Simulation summary

Calculations on fourfold vacancy beside La in HfO2 at Δμ(O) = −3 eV with HSE06 yield a depth of the first electron of 2.16 eV and a correlation energy U of 0.603 eV.